1. Zr(N(CH3)2)4 adsorbed on Si-terminated ZrSi2(021) (axes c < a < b): rev-vdW-DF2 shortest Zr–Si bond length between adsorbate and surface 3.20 Å, shortest adsorbate-surface Zr-Zr bond length 3.37 Å, shortest N–Si bond length between adsorbate and surface 1.88 Å, longest intra-adsorbate Zr-N bond length 2.48 Å, longest intra-adsorbate C-N bond length 1.48 Å